Relaxed structures from a DFT study of a Si vacancy near the interface of SiO2 on Si0.75Ge0.25(001) strained to Si

They can include metastable forms and reference structures, such as a clean host or a free molecule. Learned potentials proposed many of the starting structures, and made any amorphous part.

A periodic cell (Ge20H6O69Si112, charge +2), relaxed in HSE06:
207
Lattice="10.8886 0 0 0 10.8886 0 0.5327 0.1803 30.2467" pbc="T T T"
O 2.821 8.181 0.178
O 8.325 2.704 0.275
Si 4.41 4.115 0.624
Si 1.662 7.086 0.593
Si 3.94 9.305 0.631
Si 1.282 1.258 0.702
Si 9.152 9.096 0.746
Si 7.248 1.556 0.759
Si 9.444 3.77 0.842
Si 7.465 7.364 0.773
Si 2.823 5.409 1.844
Si 5.587 8.19 1.94
Si 2.821 0.019 1.972
Si 5.68 2.761 2.046
Si 8.325 5.512 1.983
Si 0.099 8.188 1.965
Si 8.293 10.839 2.09
Si 0.055 2.593 2.172
Si 4.212 1.393 3.312
Si 1.51 4.058 3.304
Si 4.206 6.768 3.251
Si 1.472 9.535 3.341
Si 6.997 4.133 3.398
Si 9.706 6.798 3.378
Si 6.856 9.538 3.396
Si 9.615 1.267 3.507
Si 2.879 8.162 4.646
Si 2.877 2.75 4.697
Ge 0.15 5.391 4.749
Ge 5.529 5.438 4.734
Si 8.297 8.179 4.699
Si 8.318 2.742 4.77
Ge 0.121 10.806 4.829
Ge 5.507 10.898 4.771
Ge 1.522 1.38 6.132
Si 4.188 4.064 6.144
Ge 1.546 6.822 6.118
Ge 6.94 6.832 6.129
Si 4.155 9.493 6.13
Ge 6.929 1.39 6.16
Si 9.669 4.044 6.164
Si 9.611 9.464 6.179
Si 5.542 2.739 7.527
Si 11.017 2.71 7.546
Si 2.875 5.433 7.537
Si 8.304 5.418 7.489
Si 11.01 8.143 7.509
Si 5.544 8.187 7.519
Si 2.844 10.861 7.522
Si 8.291 10.868 7.534
Si 9.647 6.777 8.838
Si 9.656 1.341 8.895
Si 4.18 1.374 8.854
Si 1.525 4.038 8.878
Si 6.957 4.067 8.854
Si 4.2 6.841 8.904
Si 1.478 9.497 8.869
Si 6.896 9.533 8.889
Ge 11.014 5.433 10.248
Si 8.339 8.171 10.192
Si 2.893 2.733 10.271
Si 8.259 2.703 10.255
Ge 5.566 5.376 10.27
Si 2.829 8.185 10.276
Ge 10.99 10.827 10.287
Ge 5.519 10.918 10.267
Si 9.796 3.892 11.53
Ge 1.529 1.352 11.636
Ge 6.847 6.947 11.567
Si 4.14 9.573 11.646
Ge 6.884 1.414 11.713
Si 4.218 4.061 11.707
Ge 1.496 6.786 11.695
Si 9.592 9.459 11.659
Si 10.826 8.004 13.018
Si 5.517 8.257 13.034
Si 8.213 10.812 12.979
Si 11.039 2.696 13.08
Si 2.902 5.423 13.067
Si 2.842 10.894 13.139
Si 5.631 2.875 13.159
Si 9.587 1.278 14.246
Si 1.358 9.38 14.29
Si 1.547 4.055 14.408
Si 4.237 6.879 14.378
Si 6.868 9.536 14.432
Si 4.223 1.456 14.525
Si 7.139 4.316 14.487
Si 9.435 6.633 14.462
Si 10.876 10.736 15.568
Si 8.407 2.699 15.671
Si 2.783 8.173 15.684
Ge 11.02 5.381 15.775
Ge 5.792 5.782 15.832
Si 8.204 8.162 15.783
Si 3.014 2.951 15.923
Ge 5.553 10.922 15.887
O 1.051 0.854 16.293
Si 10.102 3.584 17.007
Si 4.2 4.581 17.039
Si 7.274 1.179 17.106
Si 1.785 6.583 17.076
Si 3.925 9.63 17.087
Si 9.394 9.729 17.052
O 2.337 2.573 17.412
Si 0.826 1.964 17.456
O 3.006 5.597 17.541
Ge 6.896 7.203 17.547
O 8.346 10.903 17.541
H 2.985 10.567 17.752
O 5.021 3.995 18.301
H 9.635 3.977 18.345
O 6.806 2.039 18.395
O 1.065 7.192 18.386
O 9.962 8.943 18.358
Si 5.287 8.593 18.634
O 11.209 1.193 18.771
Si 6.309 3.417 19.089
O 7.534 4.486 19.116
Si 10.611 7.672 19.147
O 9.569 6.422 19.165
Si 8.001 6.024 19.404
O 5.889 9.886 19.442
O 4.703 7.56 19.759
Si 10.925 1.247 20.369
O 5.82 3.111 20.569
O 11.043 8.17 20.609
O 9.336 1.191 20.72
O 0.674 2.628 20.865
O 4.632 0.805 21.011
O 7.752 6.315 20.978
Si 5.624 10.429 20.96
O 0.707 10.791 20.977
O 3.248 2.995 21.221
Si 4.545 7.685 21.381
Si 4.697 2.36 21.457
O 7.04 10.902 21.535
O 1.583 4.983 21.639
Si 10.931 9.449 21.602
O 3.03 7.277 21.738
Si 8.591 0.257 21.835
Si 1.774 3.365 21.786
O 4.927 9.213 21.774
O 9.349 9.717 21.827
O 5.528 6.69 22.168
Si 7.012 6.116 22.421
Si 2.322 6.082 22.57
O 6.968 4.559 22.865
O 5.206 2.541 22.976
O 0.773 9.149 22.992
O 8.726 0.945 23.275
O 1.51 2.814 23.273
O 3.468 5.258 23.354
O 7.701 6.966 23.606
O 1.33 6.699 23.673
Si 6.194 3.501 23.829
H 1.939 3.217 24.033
Si 0.651 8.069 24.185
O 10.007 7.757 24.485
Si 8.081 1.204 24.726
O 7.199 2.556 24.658
O 5.323 4.346 24.897
Si 3.91 5.114 24.891
Si 8.577 7.226 24.944
O 7.177 10.805 25.155
O 2.733 4.205 25.545
O 1.347 8.643 25.502
O 4.047 6.563 25.57
O 9.31 1.445 25.744
O 8.728 5.826 25.756
O 7.946 8.373 25.904
O 5.431 8.825 25.957
H 2.821 10.614 26.091
Si 6.871 9.559 26.152
O 0.749 2.687 26.394
Si 4.532 7.661 26.655
Si 2.136 9.447 26.657
Si 2.022 3.568 26.845
Si 10.144 2.237 26.866
O 9.351 3.613 27.22
Si 8.963 5.191 27.224
O 3.233 8.403 27.277
O 3.107 2.631 27.585
O 5.287 4.157 27.665
O 6.908 10.188 27.654
O 1.611 4.779 27.822
O 5.382 6.839 27.775
O 1.086 9.959 27.783
O 10.169 6.027 27.944
O 5.357 1.455 27.994
O 10.334 1.186 28.097
O 7.595 5.372 28.059
Si 4.558 2.831 28.254
Si 6.015 5.455 28.327
Si 6.146 0.239 28.721
Si 0.571 5.532 28.788
Si 11.013 10.771 28.788
O 9.916 9.747 29.424
O 1.38 6.727 29.521
H 7.724 7.291 29.59
O 5.107 10.205 29.559
O 7.214 0.936 29.711
O 4.405 3.133 29.845
O 10.917 4.474 29.877
O 5.768 5.372 29.94
H 2.375 2.387 29.989
O 0.944 0.348 30.103

A periodic cell (Ge20H6O69Si112, charge +1, net moment 1 μB), relaxed in HSE06:
207
Lattice="10.8886 0 0 0 10.8886 0 0.5327 0.1803 30.2467" pbc="T T T"
O 2.825 8.184 0.179
O 8.332 2.71 0.279
Si 4.417 4.121 0.644
Si 1.667 7.089 0.606
Si 3.943 9.308 0.645
Si 1.29 1.265 0.716
Si 7.255 1.564 0.774
Si 7.471 7.371 0.781
Si 9.156 9.1 0.758
Si 9.452 3.774 0.855
Si 2.83 5.414 1.857
Si 5.594 8.195 1.948
Si 2.826 0.021 1.982
Si 8.337 5.52 1.987
Si 0.103 8.189 1.973
Si 5.689 2.765 2.059
Si 8.3 10.845 2.099
Si 0.064 2.599 2.182
Si 4.221 1.394 3.323
Si 1.521 4.06 3.317
Si 4.218 6.771 3.261
Si 1.476 9.534 3.346
Si 7.013 4.144 3.397
Si 9.713 6.801 3.393
Si 6.863 9.545 3.406
Si 9.625 1.271 3.515
Si 2.882 8.161 4.648
Si 2.891 2.751 4.709
Ge 5.549 5.441 4.736
Si 8.303 8.189 4.711
Si 8.328 2.752 4.771
Ge 0.162 5.394 4.762
Ge 0.13 10.806 4.832
Ge 5.518 10.904 4.785
Ge 1.531 1.376 6.135
Si 4.216 4.069 6.145
Ge 1.56 6.818 6.128
Ge 6.949 6.836 6.141
Si 4.157 9.491 6.128
Ge 6.945 1.411 6.162
Si 9.682 4.04 6.177
Si 9.613 9.479 6.19
Si 5.566 2.751 7.542
Si 2.908 5.43 7.533
Si 8.321 5.423 7.496
Si 11.011 8.141 7.505
Si 5.534 8.189 7.517
Si 2.855 10.861 7.521
Si 8.303 10.902 7.542
Si 0.145 2.693 7.551
Si 4.197 1.372 8.854
Si 9.654 1.363 8.938
Si 1.562 4.028 8.854
Si 6.979 4.081 8.878
Si 4.22 6.819 8.922
Si 9.664 6.781 8.851
Si 1.479 9.493 8.858
Si 6.9 9.554 8.853
Si 8.281 8.181 10.136
Ge 11.051 5.369 10.187
Si 2.912 2.716 10.27
Si 8.329 2.78 10.295
Ge 5.619 5.425 10.288
Si 2.823 8.18 10.26
Ge 11.012 10.812 10.296
Ge 5.524 10.913 10.266
Si 9.578 9.401 11.615
Si 4.131 9.553 11.644
Ge 1.545 1.338 11.662
Ge 6.91 1.439 11.674
Si 4.258 4.06 11.682
Si 9.72 4.115 11.686
Ge 1.478 6.749 11.658
Ge 7.043 6.856 11.666
Si 5.515 8.197 12.925
Si 8.268 10.842 12.925
Si 11.056 2.703 13.015
Si 2.925 5.412 13.038
Si 10.64 7.772 12.969
Si 8.697 5.762 13.056
Si 2.781 10.799 13.129
Si 5.644 2.858 13.159
Si 9.614 1.3 14.234
Si 4.248 6.884 14.349
Si 1.215 9.239 14.258
Si 6.836 9.557 14.261
Si 1.583 4.02 14.365
Si 7.191 4.335 14.435
Si 4.214 1.397 14.5
Si 10.851 10.706 15.549
Si 2.752 8.153 15.646
Si 8.41 2.716 15.655
Ge 11.112 5.352 15.777
Ge 5.779 5.741 15.797
Ge 5.631 10.897 15.938
Si 3.059 2.934 15.952
Si 7.844 8.552 16.053
O 1.063 0.786 16.285
Si 10.127 3.568 16.985
Si 3.912 9.62 17.034
Si 7.331 1.263 17.141
Si 4.214 4.609 17.067
Si 1.808 6.58 17.091
Si 9.381 9.873 17.154
Si 0.838 1.915 17.432
O 2.349 2.52 17.41
O 3.032 5.621 17.601
Ge 6.789 7.141 17.583
O 8.469 0.231 17.724
H 3.025 10.59 17.723
H 9.67 3.964 18.33
O 6.749 2.102 18.395
O 5.012 4.08 18.375
O 1.063 7.224 18.38
O 9.961 8.987 18.391
Si 5.189 8.571 18.653
O 0.358 1.165 18.776
Si 6.301 3.471 19.121
Si 10.62 7.705 19.148
O 7.547 4.518 19.156
O 9.561 6.465 19.178
Si 8.005 6.058 19.43
O 5.829 9.862 19.441
O 4.601 7.578 19.807
Si 10.952 1.246 20.367
O 5.839 3.135 20.607
O 11.06 8.182 20.619
O 9.363 1.196 20.727
O 0.695 2.634 20.859
O 4.65 0.819 21.029
O 7.748 6.356 21.003
Si 5.623 10.428 20.958
O 0.731 10.8 21.006
O 3.263 3.006 21.245
Si 4.516 7.708 21.429
Si 4.713 2.373 21.477
O 7.062 10.884 21.487
Si 10.95 9.454 21.617
O 1.59 4.993 21.651
Si 8.602 0.261 21.826
Si 1.783 3.374 21.79
O 3.007 7.315 21.826
O 4.934 9.23 21.809
O 9.37 9.727 21.847
O 5.512 6.7 22.185
Si 7.001 6.139 22.439
Si 2.305 6.086 22.608
O 6.969 4.58 22.881
O 5.216 2.547 23.001
O 0.787 9.14 23.009
O 8.695 0.957 23.266
O 1.503 2.825 23.277
O 3.459 5.26 23.378
O 7.681 6.988 23.63
O 1.292 6.675 23.707
Si 6.202 3.517 23.847
H 1.933 3.22 24.039
Si 0.642 8.067 24.205
O 9.989 7.787 24.494
Si 8.079 1.212 24.73
O 7.208 2.574 24.676
O 5.33 4.363 24.911
Si 3.911 5.119 24.913
Si 8.568 7.242 24.963
O 7.174 10.814 25.163
O 1.344 8.632 25.521
O 2.74 4.2 25.559
O 4.043 6.572 25.584
O 9.322 1.447 25.732
O 8.731 5.838 25.763
O 7.94 8.384 25.927
O 5.427 8.835 25.968
H 2.818 10.607 26.087
Si 6.866 9.572 26.169
O 0.753 2.687 26.399
Si 4.533 7.669 26.671
Si 2.134 9.448 26.669
Si 10.146 2.238 26.867
Si 2.023 3.568 26.86
O 9.351 3.616 27.208
Si 8.966 5.194 27.23
O 3.234 8.41 27.291
O 3.107 2.632 27.599
O 5.28 4.165 27.671
O 6.906 10.204 27.664
O 1.611 4.786 27.823
O 5.39 6.844 27.781
O 1.084 9.97 27.785
O 10.172 6.028 27.948
O 5.358 1.464 28.002
O 10.327 1.185 28.093
O 7.594 5.368 28.057
Si 4.558 2.838 28.271
Si 6.016 5.457 28.34
Si 6.146 0.251 28.74
Si 0.574 5.535 28.8
Si 11.012 10.778 28.8
O 9.92 9.751 29.43
O 1.386 6.729 29.526
H 7.731 7.301 29.596
O 5.107 10.211 29.565
O 7.217 0.949 29.718
O 4.41 3.143 29.856
O 10.919 4.467 29.873
O 5.774 5.374 29.948
H 2.384 2.388 29.999
O 0.948 0.365 30.101

A periodic cell (Ge20H6O69Si112), relaxed in HSE06:
207
Lattice="10.8886 0 0 0 10.8886 0 0.5327 0.1803 30.2467" pbc="T T T"
O 2.834 8.252 0.162
O 8.334 2.779 0.268
Si 4.423 4.156 0.646
Si 1.679 7.157 0.599
Si 3.956 9.372 0.632
Si 1.299 1.326 0.697
Si 7.27 1.62 0.765
Si 7.477 7.438 0.782
Si 9.176 9.151 0.764
Si 9.447 3.839 0.866
Si 2.836 5.474 1.841
Si 5.601 8.268 1.946
Si 2.842 0.096 1.963
Si 8.339 5.59 1.988
Si 0.122 8.254 1.976
Si 8.319 0.024 2.088
Si 5.703 2.82 2.057
Si 0.069 2.659 2.17
Si 4.219 6.843 3.249
Si 4.226 1.467 3.315
Si 1.517 4.137 3.304
Si 1.489 9.615 3.334
Si 7.014 4.218 3.391
Si 9.718 6.875 3.387
Si 6.87 9.628 3.395
Si 9.629 1.346 3.51
Si 2.89 8.243 4.639
Si 2.898 2.837 4.689
Ge 5.556 5.523 4.725
Si 8.318 8.279 4.696
Ge 5.525 0.099 4.776
Si 8.335 2.836 4.762
Ge 0.168 5.479 4.757
Ge 0.146 10.893 4.818
Ge 1.537 1.473 6.117
Si 4.216 4.158 6.127
Ge 1.561 6.913 6.123
Ge 6.953 6.939 6.116
Si 4.16 9.582 6.119
Ge 6.944 1.505 6.15
Si 9.679 4.136 6.167
Si 9.628 9.573 6.174
Si 2.861 0.079 7.506
Si 8.309 0.106 7.514
Si 0.152 2.794 7.528
Si 5.566 2.851 7.528
Si 2.917 5.525 7.516
Si 8.323 5.54 7.476
Si 0.142 8.26 7.504
Si 5.544 8.287 7.5
Si 4.201 1.471 8.846
Si 1.571 4.124 8.833
Si 6.955 4.219 8.846
Si 9.67 6.903 8.829
Si 6.914 9.65 8.834
Si 9.65 1.47 8.896
Si 4.22 6.928 8.9
Si 1.498 9.622 8.871
Ge 0.198 5.51 10.14
Si 8.283 8.283 10.135
Ge 5.538 0.118 10.241
Si 8.331 2.921 10.211
Si 2.912 2.816 10.263
Ge 5.595 5.549 10.289
Si 2.868 8.307 10.259
Ge 10.992 10.942 10.284
Ge 6.91 1.603 11.574
Si 9.718 4.26 11.583
Ge 1.493 6.897 11.636
Si 9.567 9.533 11.607
Ge 1.534 1.453 11.664
Si 4.211 4.197 11.687
Ge 7.027 6.966 11.671
Si 4.214 9.63 11.675
Si 8.246 0.147 12.836
Si 11.074 2.945 12.946
Si 10.643 7.892 12.948
Si 8.695 5.851 12.986
Si 5.62 8.326 13.047
Si 5.634 2.973 13.083
Si 2.916 5.587 13.083
Si 2.782 10.859 13.077
Si 9.67 1.499 14.082
Si 4.12 1.543 14.347
Si 1.297 9.278 14.299
Si 6.926 9.802 14.324
Si 1.411 4.344 14.416
Si 7.209 4.388 14.384
Si 4.302 6.985 14.451
Si 10.663 10.694 15.309
Si 8.373 2.714 15.592
Ge 5.43 0.164 15.762
Si 2.908 3.001 15.762
Ge 5.882 5.765 15.839
Si 2.74 8.123 15.835
Si 8.693 9.601 15.881
Ge 10.926 5.566 16.089
O 0.394 0.352 16.72
Si 9.297 7.529 16.789
Si 7.245 1.112 16.951
O 2.186 2.204 17.019
Si 10.051 3.526 16.972
Si 4.322 4.444 16.973
Si 4.083 9.567 17.075
O 8.183 10.646 17.11
Si 1.919 6.404 17.334
Si 0.663 1.787 17.409
O 3.194 5.435 17.642
Ge 7.16 6.918 17.705
H 3.256 10.426 17.97
O 5.185 3.713 18.144
O 10.126 8.094 18.12
H 9.533 3.722 18.334
O 6.959 1.792 18.41
Si 5.519 8.482 18.605
O 1.351 6.763 18.825
O 0.479 1.502 18.974
Si 6.364 3.141 19.085
Si 10.754 7.184 19.31
O 7.582 4.173 19.369
O 9.738 5.915 19.47
O 5.995 9.779 19.501
Si 8.108 5.695 19.587
O 4.77 7.483 19.688
Si 10.89 1.208 20.465
O 5.7 2.854 20.506
O 9.276 1.087 20.696
O 10.938 8.018 20.669
O 0.621 10.655 20.9
Si 5.621 10.291 20.998
O 4.546 0.601 21.082
O 7.858 6.145 21.128
O 0.526 2.451 21.322
O 3.154 2.799 21.28
Si 4.567 7.541 21.3
Si 4.616 2.17 21.471
O 3.043 7.125 21.646
Si 10.85 9.344 21.579
O 6.979 10.856 21.645
Si 8.551 0.187 21.843
O 1.566 4.838 21.772
O 4.954 9.04 21.784
O 9.276 9.63 21.844
Si 1.757 3.224 21.993
O 5.524 6.525 22.097
Si 6.991 5.991 22.478
Si 2.342 6.003 22.578
O 6.931 4.437 22.919
O 5.165 2.42 22.975
O 0.714 9.109 22.981
O 8.769 0.905 23.269
O 3.509 5.232 23.385
O 1.698 2.758 23.53
O 1.381 6.69 23.67
O 7.579 6.879 23.7
Si 6.142 3.369 23.846
H 2.096 3.287 24.225
Si 0.615 8.019 24.163
O 9.97 7.643 24.414
Si 8.136 1.161 24.722
O 7.166 2.447 24.674
O 5.283 4.205 24.932
Si 3.948 5.096 24.918
Si 8.552 7.159 24.962
O 7.287 10.736 25.17
O 1.249 8.601 25.514
O 2.72 4.292 25.609
O 4.178 6.552 25.552
O 9.366 1.481 25.719
O 8.733 5.765 25.773
O 7.983 8.314 25.957
O 5.475 8.846 25.99
H 2.787 10.554 25.988
Si 6.935 9.533 26.193
O 0.768 2.743 26.461
Si 2.109 9.414 26.614
Si 4.573 7.668 26.653
Si 10.164 2.252 26.884
Si 2.048 3.611 26.908
O 3.226 8.375 27.209
O 9.342 3.601 27.269
Si 8.985 5.184 27.257
O 3.159 2.66 27.584
O 5.332 4.198 27.679
O 6.96 10.207 27.674
O 5.407 6.873 27.802
O 1.119 9.971 27.77
O 1.674 4.809 27.908
O 10.214 6.034 27.915
O 5.409 1.493 27.981
O 10.345 1.176 28.084
O 7.631 5.413 28.101
Si 4.607 2.865 28.263
Si 6.047 5.493 28.361
Si 6.188 0.277 28.727
Si 0.598 5.587 28.817
Si 11.052 10.783 28.789
O 9.96 9.767 29.429
O 1.381 6.811 29.522
O 5.129 10.253 29.544
H 7.738 7.378 29.594
O 7.247 0.988 29.71
O 4.442 3.168 29.848
O 10.921 4.545 29.897
H 2.373 2.461 29.977
O 5.788 5.413 29.963
O 0.996 0.397 30.075

A periodic cell (Ge20H6O69Si112, charge -1, net moment 1 μB), relaxed in HSE06:
207
Lattice="10.8886 0 0 0 10.8886 0 0.5327 0.1803 30.2467" pbc="T T T"
O 2.833 8.195 0.178
O 8.338 2.719 0.281
Si 1.676 7.098 0.616
Si 1.301 1.281 0.726
Si 4.426 4.13 0.652
Si 3.952 9.318 0.656
Si 7.262 1.572 0.783
Si 7.481 7.387 0.796
Si 9.169 9.116 0.772
Si 9.455 3.785 0.866
Si 2.838 5.424 1.868
Si 2.834 0.033 1.993
Si 8.346 5.534 2.002
Si 0.115 8.202 1.984
Si 5.602 8.209 1.966
Si 5.697 2.777 2.069
Si 8.307 10.858 2.112
Si 0.067 2.609 2.192
Si 4.228 1.408 3.339
Si 1.526 4.072 3.333
Si 4.225 6.783 3.278
Si 7.019 4.157 3.412
Si 9.724 6.817 3.408
Si 1.484 9.547 3.362
Si 6.872 9.559 3.427
Si 9.629 1.285 3.534
Si 2.899 2.766 4.728
Si 2.889 8.174 4.668
Si 8.316 8.203 4.733
Ge 5.527 0.034 4.807
Si 8.333 2.768 4.791
Ge 0.172 5.413 4.782
Ge 5.558 5.455 4.758
Ge 0.139 10.822 4.851
Si 4.164 9.506 6.148
Ge 1.538 1.394 6.158
Ge 6.952 1.43 6.191
Si 4.224 4.083 6.17
Si 9.686 4.062 6.195
Ge 1.572 6.834 6.158
Ge 6.962 6.851 6.163
Si 9.623 9.497 6.217
Si 8.325 5.436 7.53
Si 0.133 8.159 7.536
Si 5.547 8.207 7.536
Si 2.863 10.877 7.544
Si 0.151 2.72 7.567
Si 5.575 2.772 7.576
Si 2.924 5.448 7.566
Si 8.311 10.921 7.572
Si 4.205 1.387 8.882
Si 1.567 4.047 8.882
Si 6.979 4.101 8.927
Si 9.669 6.799 8.881
Si 1.492 9.515 8.891
Si 6.906 9.568 8.882
Si 9.658 1.402 8.959
Si 4.248 6.837 8.952
Ge 11.057 5.387 10.218
Si 8.279 8.191 10.171
Si 2.919 2.733 10.297
Si 8.338 2.806 10.347
Si 2.852 8.197 10.282
Ge 11.007 10.85 10.306
Ge 5.533 10.932 10.299
Ge 5.645 5.465 10.353
Si 9.58 9.447 11.619
Ge 1.547 1.352 11.686
Ge 6.919 1.447 11.723
Si 4.256 4.082 11.716
Si 9.726 4.154 11.743
Ge 1.493 6.785 11.669
Si 4.16 9.556 11.686
Ge 7.1 6.864 11.757
Si 10.621 7.799 12.941
Si 11.064 2.725 13.04
Si 5.571 8.232 12.985
Si 8.234 10.81 12.982
Si 2.893 5.417 13.071
Si 2.773 10.797 13.141
Si 5.646 2.88 13.188
Si 8.818 5.833 13.195
Si 9.609 1.304 14.231
Si 4.251 6.892 14.346
Si 1.196 9.234 14.256
Si 1.499 4.087 14.437
Si 6.892 9.504 14.427
Si 4.188 1.418 14.498
Si 7.209 4.349 14.476
Si 2.716 8.114 15.646
Si 10.829 10.698 15.553
Si 8.407 2.691 15.686
Ge 10.837 5.475 15.668
Ge 5.772 5.761 15.824
Si 8.254 8.159 15.807
Si 3.019 2.947 15.907
Ge 5.554 10.905 15.884
O 1.064 0.755 16.29
Si 10.16 3.583 16.96
Si 4.18 4.595 17.029
Si 1.703 6.49 17.018
Si 3.884 9.591 17.027
Si 7.276 1.192 17.101
Si 9.336 9.748 17.067
Si 0.835 1.918 17.399
O 2.354 2.504 17.389
Ge 6.873 7.217 17.51
O 2.959 5.567 17.558
O 8.345 10.95 17.63
H 2.983 10.523 17.754
H 9.705 3.903 18.333
O 4.982 4.023 18.332
O 6.757 2.047 18.393
O 1.042 7.176 18.351
O 9.956 8.982 18.39
Si 5.248 8.566 18.591
O 0.363 1.187 18.769
Si 6.286 3.435 19.066
O 7.521 4.49 19.129
Si 10.6 7.674 19.102
O 9.546 6.434 19.173
Si 7.969 6.048 19.355
O 5.832 9.87 19.429
O 4.667 7.563 19.77
Si 10.931 1.233 20.338
O 5.818 3.123 20.571
O 11.049 8.146 20.591
O 9.34 1.175 20.705
O 0.658 2.604 20.905
Si 5.608 10.418 20.932
O 4.63 0.805 21.03
O 7.728 6.332 20.959
O 0.702 10.781 20.98
O 3.243 2.989 21.244
Si 4.703 2.364 21.443
Si 4.536 7.694 21.376
O 7.035 10.882 21.511
Si 10.926 9.425 21.563
O 1.576 4.973 21.658
Si 8.587 0.237 21.799
Si 1.766 3.352 21.794
O 3.023 7.284 21.772
O 4.92 9.218 21.789
O 9.346 9.698 21.82
O 5.514 6.704 22.192
Si 7.007 6.134 22.392
Si 2.316 6.078 22.574
O 6.972 4.579 22.866
O 5.208 2.55 22.974
O 0.762 9.132 22.97
O 8.712 0.925 23.252
O 1.514 2.825 23.299
O 3.463 5.255 23.365
O 7.706 6.972 23.597
O 1.322 6.685 23.689
Si 6.2 3.511 23.811
H 1.967 3.242 24.035
Si 0.651 8.07 24.17
O 10.01 7.768 24.505
O 7.212 2.566 24.641
Si 8.09 1.211 24.701
O 5.334 4.347 24.896
Si 3.925 5.12 24.892
Si 8.573 7.235 24.934
O 7.186 10.822 25.168
O 1.359 8.658 25.48
O 2.751 4.22 25.565
O 4.07 6.573 25.567
O 9.33 1.465 25.71
O 8.728 5.839 25.757
O 7.939 8.381 25.899
O 5.432 8.847 25.974
H 2.835 10.614 26.098
Si 6.877 9.575 26.163
O 0.765 2.699 26.403
Si 4.54 7.668 26.659
Si 2.136 9.449 26.65
Si 10.153 2.245 26.853
Si 2.037 3.58 26.862
O 9.357 3.622 27.2
Si 8.975 5.202 27.223
O 3.229 8.398 27.269
O 3.124 2.641 27.595
O 5.303 4.165 27.667
O 6.919 10.203 27.663
O 1.624 4.789 27.835
O 5.394 6.845 27.774
O 1.079 9.964 27.765
O 10.188 6.031 27.935
O 5.368 1.463 28.004
O 10.329 1.183 28.071
O 7.607 5.38 28.058
Si 4.575 2.842 28.271
Si 6.027 5.462 28.34
Si 6.16 0.251 28.744
Si 0.582 5.542 28.806
Si 11.025 10.786 28.79
O 9.938 9.769 29.438
O 1.392 6.737 29.531
H 7.74 7.32 29.609
O 5.121 10.211 29.568
O 7.23 0.957 29.717
O 4.426 3.152 29.852
O 10.913 4.477 29.872
O 5.781 5.381 29.944
H 2.401 2.422 30.029
O 0.985 0.393 30.064
